First-principles data

Q: What does MACE-MPA-0 (machine-learned potential) give for hexagonal Ta3Ni3Ge2Si in P-6, hexagonal?
A: The K_0 is 196 GPa.

Q: What does SevenNet-0+D3(BJ) (machine-learned potential) give for BiSb3Te6 in R3m (+1% biaxial strain in the (0001) plane)?
A: The volume per atom is 32 A^3/atom.